Simulation summary

InGaZnO4 in a low-density amorphous state at 5.24 g/cm³, O atom (bonded to 2 In, 1 Ga and 1 Zn; 3.52 Å from the defect) at interstitial H (charge +1; as a hydroxyl; nearest metals Ga at 2.4 Å, Zn at 2.4 Å, In at 3.1 Å, Ga at 3.3 Å and Ga at 3.3 Å)
functional: r2SCAN meta-GGA
remark: such values missed their lab check; a learned potential made the glass
¹⁷O quadrupole coupling C_Q (eQV_zz/h): 2.78 MHz
asymmetry ηQ of the quadrupole coupling tensor: 0.52

amorphous In-Ga-Zn-O (In:Ga:Zn = 1:1:4), O atom (of a hydroxyl; neighbours Zn at 2.00 Å (which has 4 O), Zn at 2.03 Å (4 O), Zn at 2.08 Å (6 O); H at 1.002 Å; 1.0 Å from the defect) at interstitial H (charge +1; as a hydroxyl; nearest metals Zn at 2.4 Å, Zn at 2.4 Å, Zn at 2.5 Å, Zn at 2.7 Å and Zn at 2.8 Å)
functional: LAK on r2SCAN geometries
remark: such values missed their lab check; a learned potential made the glass
¹⁷O quadrupole coupling C_Q (eQV_zz/h): -4.79 MHz
asymmetry ηQ of the quadrupole coupling tensor: 0.27

amorphous Ga-Zn oxide (Ga:Zn = 1:5), O atom (bonded to 1 Ga and 3 Zn; 2.80 Å from the defect) at an O vacancy holding two H (charge 0; as two H on metals; the missing O was bonded to 4 Zn; nearest metals Zn at 1.7 Å, Zn at 1.8 Å, Zn at 2.8 Å, Zn at 2.9 Å and Zn at 3.7 Å)
functional: r2SCAN meta-GGA
remark: such values missed their lab check; a learned potential made the glass
¹⁷O quadrupole coupling C_Q (eQV_zz/h): 2.40 MHz
asymmetry ηQ of the quadrupole coupling tensor: 0.69

amorphous In-Ga-Zn oxide (In:Ga:Zn = 3:1:2), O atom (bonded to 4 In; 3.47 Å from the defect) at an O vacancy holding two H (charge +2; as one H on metal and a hydroxyl; the missing O was bonded to 1 In, 1 Ga and 2 Zn; nearest metals Zn at 1.7 Å, Ga at 2.0 Å, Zn at 2.1 Å, In at 3.0 Å and Ga at 3.4 Å)
functional: r2SCAN meta-GGA
remark: such values missed their lab check; a learned potential made the glass; includes a lasting rearrangement of the glass
¹⁷O quadrupole coupling C_Q (eQV_zz/h): 2.42 MHz
asymmetry ηQ of the quadrupole coupling tensor: 0.18

amorphous In-Ga-Zn-O (In:Ga:Zn = 2:1:3), O atom (bonded to 2 In and 1 Zn; to 3 In and 1 Zn without the defect; 3.04 Å from the defect) at an O vacancy holding one H (charge +1; as H on metal; the missing O was bonded to 1 In and 2 Zn; nearest metals Zn at 2.0 Å, Zn at 2.2 Å, In at 2.5 Å, Zn at 3.0 Å and In at 3.1 Å)
functional: r2SCAN meta-GGA
remark: such values missed their lab check; a learned potential made the glass
¹⁷O quadrupole coupling C_Q (eQV_zz/h): 5.55 MHz
asymmetry ηQ of the quadrupole coupling tensor: 0.07

amorphous indium gallium oxide with an atomic In:Ga ratio of 3:1, O atom (of a hydroxyl; neighbours In at 2.21 Å (which has 6 O), In at 2.25 Å (6 O), In at 2.41 Å (7 O); H at 0.973 Å; 0.97 Å from the defect) at interstitial H (charge +1; as a hydroxyl; nearest metals In at 2.7 Å, In at 2.8 Å, In at 2.8 Å, Ga at 3.0 Å and In at 3.2 Å)
functional: r2SCAN meta-GGA
remark: such values missed their lab check; a learned potential made the glass; includes a lasting rearrangement of the glass
¹⁷O quadrupole coupling C_Q (eQV_zz/h): -6.15 MHz
asymmetry ηQ of the quadrupole coupling tensor: 0.16

amorphous In-Ga-Zn-O (In:Ga:Zn = 3:1:1), O atom (bonded to 3 In and 1 Ga at 2.13 to 2.17 Å), pristine, quenched model 1
functional: LAK on r2SCAN geometries
remark: such values missed their lab check; a learned potential made the glass
¹⁷O quadrupole coupling C_Q (eQV_zz/h): 1.68 MHz